Simulation summary

Compound  System  Theory  Remark  Result
amorphous oxide with a metal composition of In:Ga:Zn = 4:1:1  In atom (bonded to 6 O; to 5 O without the defect; 2.73 Å from the defect) at an O vacancy holding two H (charge +2; as one H on metal and a hydroxyl; the missing O was bonded to 4 In; nearest metals In at 2.1 Å, In at 2.2 Å, In at 2.3 Å, In at 2.7 Å and In at 3.6 Å)  DFT (r2SCAN)  such values missed their lab check, which had only other elements; a learned potential made the glass; includes a lasting rearrangement of the glass  ¹¹⁵In C_Q 332 MHz; EFG asymmetry parameter η 0.66
amorphous oxide with a metal composition of In:Ga:Zn = 3:1:1  In atom (bonded to 5 O at 2.03 to 2.30 Å), quenched sample no. 4, free of defects  HSE06 on r2SCAN geometries  such values missed their lab check, which had only other elements; a learned potential made the glass  ¹¹⁵In C_Q -213 MHz
amorphous oxide of In and Ga in the atomic ratio 3:1  In atom (bonded to 6 O; 2.79 Å from the defect) at interstitial H (charge +1; as a hydroxyl; nearest metals In at 2.6 Å, In at 2.7 Å, In at 2.8 Å, Ga at 2.9 Å and In at 3.5 Å)  HSE06 on r2SCAN geometries  such values missed their lab check, which had only other elements; a learned potential made the glass  ¹¹⁵In C_Q -190 MHz
amorphous oxide with a metal composition of In:Ga:Zn = 4:2:3  In atom (bonded to 6 O; to 5 O without the defect; 4.00 Å from the defect) at an O vacancy holding two H (charge 0; as two H on metals; the missing O was bonded to 3 In; nearest metals In at 2.0 Å, In at 2.2 Å, In at 2.3 Å, Ga at 3.0 Å and Zn at 3.1 Å)  LAK on r2SCAN geometries  such values missed their lab check, which had only other elements; a learned potential made the glass  ¹¹⁵In C_Q -284 MHz